According to r2SCAN+rVV10 with HSE06 band edges, a Se(Sb) center in indium monoantimonide-I (remark: a further charge may be stable; this method missed its lab check) has a highest stable charge of 1 e and a lowest stable charge of 0.00 e.